When TiCr4Se8 (P-3m1, #164) is calculated with DFT (LDA), the D(E) averaged from about 0.4 eV below to about 0.4 eV above EF is 0.572 states/eV per atom, the spin polarisation in the vicinity of the Fermi level is 54.92 % and the maximum atom-resolved spin moment is 2.791 Bohr magnetons. We ran DFT-r2SCAN on Ag6SrAs2 (P4/mmm, #123) and found that its D(E) averaged from about 0.4 eV below to about 0.4 eV above EF is 0.299 states/eV per atom. When Al8Mo2W (C2/m, #12) is calculated with HSE12s, the D(E) averaged from about 0.4 eV below to about 0.4 eV above EF is 0.105 states/eV per atom. When RhZnLaGe2 (I-4m2, #119) is calculated with r2SCAN+SOC, the D(E) averaged from about 0.4 eV below to about 0.4 eV above EF is 0.508 states/eV per atom. When W substituting for Mo in Hf2MoZn2 (Cmmm) (1 in 7) is calculated with N12, the D(E) averaged from about 0.4 eV below to about 0.4 eV above EF is 0.783 states/eV per atom. When a Nb-on-Ru substitution in B2 RuTi (1/16 substitution) is calculated with DFT-PBEsol, the D(E) averaged from about 0.4 eV below to about 0.4 eV above EF is 0.433 states/eV per atom. When Y2Rh3Cu (R-3m) is calculated with optB88-vdW, the D(E) averaged from about 0.4 eV below to about 0.4 eV above EF is 0.733 states/eV per atom. When an In-on-Sn substitution (next to 2 Ge and 2 Sn) in SnGe3 (P-1, #2) (1/8 substitution) is calculated with DFT-PBEsol, the D(E) averaged from about 0.4 eV below to about 0.4 eV above EF is 0.124 states/eV per atom. When Al4Cu2Rh (Cmmm, #65) is calculated with DFT-PBEsol, the D(E) averaged from about 0.4 eV below to about 0.4 eV above EF is 0.234 states/eV per atom. When a La-on-vanadium substitution in rutile VO2 (P42/mnm, #136) (1/8 substitution) is calculated with DFT (LDA), the D(E) averaged from about 0.4 eV below to about 0.4 eV above EF is 0.488 states/eV per atom, the spin polarisation in the vicinity of the Fermi level is 64.12 %, the total spin magnetic moment of the cell is 6.048 Bohr magnetons and the maximum atom-resolved spin moment is 1.619 Bohr magnetons. We ran v2-sregTM on an Ag-on-Al substitution in AlTi2N (P63/mmc, #194) (x_Ag = 12.5%) and found that its D(E) averaged from about 0.4 eV below to about 0.4 eV above EF is 0.459 states/eV per atom. We ran HSEsol on a neutral Pd antisite on the Al site (4-fold site) in Al3InPd4La2 (C222, #21) (30-atom host supercell) and found that its D(E) averaged from about 0.4 eV below to about 0.4 eV above EF is 0.536 states/eV per atom. When In substituting for Mn (12-fold site) in antiperovskite Mn4N (Pm-3m) (1 in 32) is calculated with DFT-r2SCAN, the D(E) averaged from about 0.4 eV below to about 0.4 eV above EF is 0.694 states/eV per atom, the spin polarisation in the vicinity of the Fermi level is -46.18 %, the total spin magnetic moment of the cell is 106.8 Bohr magnetons and the maximum atom-resolved spin moment is 4.023 Bohr magnetons. We ran r2SCAN+rVV10 on a neutral vacancy on the Pt sublattice in Ni4PtFe3 (R-3m, #166) (32-atom host supercell) and found that its D(E) averaged from about 0.4 eV below to about 0.4 eV above EF is 0.773 states/eV per atom, its spin polarisation in the vicinity of the Fermi level is -65.51 %, its total spin magnetic moment of the cell is 49.16 Bohr magnetons and its maximum atom-resolved spin moment is 3.094 Bohr magnetons. When a Mo-on-Ru substitution in Al2CuIrRu2 (P4/mmm, #123) (1/8 substitution) is calculated with r2SCAN-L, the D(E) averaged from about 0.4 eV below to about 0.4 eV above EF is 0.787 states/eV per atom. When a Sb-on-S substitution (site 7 of 7) in VMo3S7Te (Pm, #6) (1/14 substitution) is calculated with r2SCAN+D3(BJ)-ATM, the D(E) averaged from about 0.4 eV below to about 0.4 eV above EF is 0.333 states/eV per atom. We ran r2SCAN+D3(BJ)-ATM on an As-on-Sn substitution in SnAg2 (C2/m, #12) (1/12 substitution) and found that its D(E) averaged from about 0.4 eV below to about 0.4 eV above EF is 0.305 states/eV per atom. When Sn6AgCuAu6 (R3, #146) is calculated with rev-vdW-DF2, the D(E) averaged from about 0.4 eV below to about 0.4 eV above EF is 0.356 states/eV per atom. We ran DFT (LDA) on BiIn (P-6m2, #187) (remark: doubtful: the cells may differ in a second way, such as a distortion that only some of them made, so their differences needn't come from the stated change) and found that its D(E) averaged from about 0.4 eV below to about 0.4 eV above EF is 0.531 states/eV per atom. We ran DFT (LDA) on PtPd4MgGe (P4/mmm) and found that its D(E) averaged from about 0.4 eV below to about 0.4 eV above EF is 0.690 states/eV per atom. When a neutral Zn antisite on the Pt site (3-fold site) in Zn4Pt4Sr3 (Immm, #71) (33-atom host supercell) is calculated with HSE12s, the D(E) averaged from about 0.4 eV below to about 0.4 eV above EF is 0.311 states/eV per atom. When a neutral native Ca interstitial in Au4Ca3Sr (P4/mmm, #123) (32-atom host supercell) is calculated with HSEsol, the D(E) averaged from about 0.4 eV below to about 0.4 eV above EF is 0.534 states/eV per atom. When Ta2Ru5As (Pbam) is calculated with HLE17, the D(E) averaged from about 0.4 eV below to about 0.4 eV above EF is 0.529 states/eV per atom. When an Ir-on-Si substitution in η-Fe5Si3 (1/12 substitution) is calculated with r2SCAN+rVV10 (remark: doubtful: the cells may differ in a second way, such as a distortion that only some of them made, so their differences needn't come from the stated change), the D(E) averaged from about 0.4 eV below to about 0.4 eV above EF is 0.590 states/eV per atom, the spin polarisation in the vicinity of the Fermi level is -49.39 %, the total spin magnetic moment of the cell is 41.72 Bohr magnetons and the maximum atom-resolved spin moment is 2.941 Bohr magnetons.